Crystal & Symmetry & System & Method & Density of states within about 0.4 eV of the Fermi level [states/eV per atom] \\
\hline
Si7C5 & Pm & neutral C vacancy (site 1 of 5), 48-atom cell & HSE06 & 0.140 \\
MgScCu2 & Fm-3m & Cd substituting for Mg, 1 in 8 & PBEsol+SOC & 0.625 \\